DFT results

OFR2 gives YMg7C8N16 (P2/m) (far pair) (remark: doubtful: it includes the strain energy of another functional's geometry) an interaction energy of the pair (negative for attraction) of -0.049 eV.
HSE06 hybrid DFT gives the (010) surface of Ge2Si2C (Cm) (5.4 Å film) a work function of 5.22 eV.
r2SCAN meta-GGA gives Zn3TeSe2 (I2_12_12_1, orthorhombic) a volume of 22.3 Å³ per atom.
DFT-LDA predicts that a hafnium-on-copper substitution in CuBC4N4 (P-43m, cubic) (substituted fraction x = 1/4) (remark: doubtful: it includes the strain energy of another functional's geometry) has a substitution energy of -0.12 eV.